{"compound": "AuPdRhZr", "space_group": "Pmmm, #47", "method": "MGGAC", "DOS within ~0.2 eV of E_F [states/eV per atom]": 0.232, "Fermi-surface average of v_F [10⁵ m/s]": 3.330}
{"compound": "AlMoO4", "space_group": "Cmmm, #65", "method": "HSE06", "DOS within ~0.2 eV of E_F [states/eV per atom]": 0.060, "VRH shear modulus G [GPa]": 152.7, "VRH-averaged elastic modulus E [GPa]": 382.9, "ν_H": 0.254, "longitudinal wave velocity of the polycrystalline aggregate [km/s]": 9.343, "shear sound speed (polycrystalline) [km/s]": 5.362}
{"compound": "Ti2Cd", "space_group": "I4/mmm", "system": "on the lattice of Ti2Ir", "method": "HSE06", "DOS within ~0.2 eV of E_F [states/eV per atom]": 0.437, "Fermi-surface average of v_F [10⁵ m/s]": 4.800}
{"compound": "L12 GaFe3", "system": "+2% biaxial strain in the (001) plane", "method": "r²SCAN", "DOS within ~0.2 eV of E_F [states/eV per atom]": 0.414, "Fermi-surface average of v_F [10⁵ m/s]": 3.657, "spin polarisation near the Fermi level [%]": -37.19, "maximum atom-resolved spin moment [μ_B]": 2.617, "strain energy per atom [meV/atom]": 1.983, "mean in-plane normal stress in the tension-positive convention [GPa]": 1.365, "lab value": "unstrained GaFe3 (Fm-3m): ordered moment 2.18 μB (for Fe, 298 K, site D)"}